vdW-DF2 run on L10 NiZn (110) surface (P4/mmm, No. 123), t_film = 5.8 Å finished: work function φ = 4.40 eV
GGA-PBEsol run on NiPt (P-6m2), (11-20) surface, 8.0 Å film finished: work function φ = 5.14 eV